DFT results

With r²SCAN, we obtain for high-pressure rhombohedral KO₃Cl(112̄0) surface (11.4 Å thick layer) a mean nearest-neighbour distance of 1.750 Å, a film thickness t from the outermost nuclear positions of 10.48 Å and a smallest interatomic separation of 1.488 Å.
Calculations on Heusler MnNi₂Sb with r2SCAN+rVV10 yield an average DOS within approximately ±0.2 eV of the Fermi level of 0.482 states/eV per atom, an average vF of 4.982 10⁵ m/s, a spin polarization near EF of -14.81 % and a maximum site-projected spin moment of 3.843 μB.
Calculations on Ga₂AlN₃(112̄0) surface (space group P3m1, trigonal) (7.9 Å thick layer) with MACE-MPA-0 (machine-learned potential) yield a surface energy γ of 1.73 J/m².
Calculations on ZrTa₂C₃(101̄0) surface (space group P3̄m1, trigonal) (11.0 Å thick layer) with vdW-DF-cx yield a work function of 4.18 eV.
Calculations on Si substituting for In in InGaAl2O6 (space group R3) (1 in 4) with GGA-PBE yield an energy of substitution of -0.29 eV.
Calculations on a neutral Zr-on-Hf antisite (next to 5 S and 1 Se) in Hf3ZrS5Se3 (space group Cm) (24-atom cell, from the pure elements) with SevenNet-l3i5+D3(BJ) (machine-learned potential) yield a formation energy of 0.20 eV.
With GGA-PBEsol, we obtain for PbCa₂F₆(101̄0) surface (space group P3̄m1, trigonal) (6.8 Å thick layer) a valence band maximum below the vacuum level of 6.85 eV.
With GGA-PBE, we obtain for the (111) surface of Cs2TeI6 (space group Fm-3m) (6.7 Å film) a surface energy γ of 0.04 J/m².